First-principles data

When an O atom (bonded to 1 Ga and 2 Zn; 3.25 Å from the defect) at interstitial H (charge +1; as a hydroxyl; nearest metals Ga at 2.4 Å, Zn at 2.5 Å, Ga at 2.7 Å, Ga at 3.4 Å and Zn at 3.5 Å) in amorphous InGaZnO4 with a low mass density of 5.24 g cm⁻³ is calculated with LAK on r2SCAN geometries (remark: such values missed their lab check; a learned potential made the glass), the quadrupole coupling C_Q of ¹⁷O is 4.57 MHz.